Computed values

1. low quartz (silicon(IV) oxide), C-on-Si substitution paired with an interstitial Na atom, charge 0, C1 symmetry, local vibrational mode: the 2nd highest of 2, in a phonon gap: PBEsol at r2SCAN's lattice (remark: its lab check passed, but had no case like this; may lie within the host's longitudinal optical band) harmonic wavenumber ν̃ 867 cm⁻¹
2. Si(001)-2×1 with all other surface sites capped by H, band of the scissor of SiH2 bonded to Cl and Ge (one mode per cell) at the reacting site after the step SiH2Cl2(g) → SiH2Cl* + Cl* (at the two atoms of one dimer (bare Si and bare Ge)), 2.4 nm² supercell: DFT-PBEsol (remark: the product may have lower forms) band position (harmonic approximation) 872 cm⁻¹